Computed values

[r2SCAN meta-GGA] TlC2O2 [C2/m]: high-frequency dielectric constant = 3.92, lowest zone-center optical phonon frequency = 16 cm^-1, highest Γ-point phonon frequency including LO–TO splitting = 1790 cm^-1, in-plane birefringence = 0.249
[r2SCAN meta-GGA] Re2BaO8 [I4/m, tetragonal]: high-frequency dielectric constant = 2.33, lowest zone-center optical phonon frequency = 50 cm^-1, highest Γ-point phonon frequency including LO–TO splitting = 1020 cm^-1
[r2SCAN meta-GGA] ScHgCsSe3 [Cmcm, orthorhombic]: high-frequency dielectric constant = 6.36
[r2SCAN meta-GGA] alpha-NbBiO4: high-frequency dielectric constant = 5.55, min. optical phonon freq. = 19 cm^-1, highest Γ-point phonon frequency including LO–TO splitting = 882 cm^-1, highest principal index of refraction = 2.40, max. principal BEC of Nb = 7.71 e
[r2SCAN meta-GGA] Tl2I3Br [P21/m]: high-frequency dielectric constant = 6.52
[r2SCAN meta-GGA] SrB2C2 [I4/mcm]: high-frequency dielectric constant = 11.70
[r2SCAN meta-GGA] CuDy3GeS7 [P63, hexagonal]: high-frequency dielectric constant = 7.13, lowest zone-center optical phonon frequency = 46 cm^-1, highest Γ-point phonon frequency including LO–TO splitting = 438 cm^-1, mean polar phonon frequency = 131 cm^-1
[r2SCAN meta-GGA] V5Rb3O14 [P31m, trigonal]: high-frequency dielectric constant = 4.17
[r2SCAN meta-GGA] ordered Ba0.5Ca0.5Ga2O4 [Imm2, orthorhombic]: high-frequency dielectric constant = 3.32, lowest zone-center optical phonon frequency = 81 cm^-1, highest Γ-point phonon frequency including LO–TO splitting = 807 cm^-1
[r2SCAN meta-GGA] Rb2SbCl5 [I4mm, tetragonal]: high-frequency dielectric constant = 2.92
[r2SCAN meta-GGA] ordered OsGe0.25Si0.75 [R3, rhombohedral]: high-frequency dielectric constant = 21.76, lowest zone-center optical phonon frequency = 124 cm^-1, highest Γ-point phonon frequency including LO–TO splitting = 499 cm^-1
[r2SCAN meta-GGA] beta-V2O5 [P21/m, monoclinic]: high-frequency dielectric constant = 5.83, min. optical phonon freq. = 89 cm^-1, highest Γ-point phonon frequency including LO–TO splitting = 1123 cm^-1, highest principal index of refraction = 2.67, max. principal BEC of V = 7.28 e [experiment: V2O5 (Pmmn): electronic permittivity 4]